Computed values

Calculations on As substituting for In in InTe (Fm-3m) (1 in 27) with GGA-PBEsol yield a density of states within about 0.4 eV of the Fermi level of 0.473 states/eV per atom.
With GGA-PBEsol, we obtain for P on the Ge site in stannite Cu2ZnGeTe4 (substituted fraction x = 1/4) (remark: doubtful) a substitution energy of 1.04 eV.
With PBEsol+D3, we obtain for a neutral Cd antisite on the Hg site in orthorhombic ordered Cd0.75Hg0.25Te (Pmm2, #25) (32-atom cell, chemical potentials of the pure elements) a defect formation energy of -0.38 eV.
Calculations on a (100)-oriented surface of CaBe2Ge2-type SrPd2Sb2 (film 9.3 angstroms in thickness) with r2SCAN+SOC yield a work function of 3.99 eV.
Calculations on Ca3CoMnO6 (R-3c) with mBJ yield a net moment of 0.55 μB per atom.
With LDA (VWN), we obtain for LaPd4AlIn (I-4m2) a calculated band gap of 0.00 eV.
Calculations on MgAuZn2 (I4/mmm) with DFT-LDA yield a density of states within about 0.2 eV of the Fermi level of 0.218 states/eV per atom and a mean Fermi velocity of 10.55 10⁵ m/s.
With HSE12, we obtain for trigonal Ta2V2CN3 (P3m1, #156) a calculated band gap of 0.00 eV.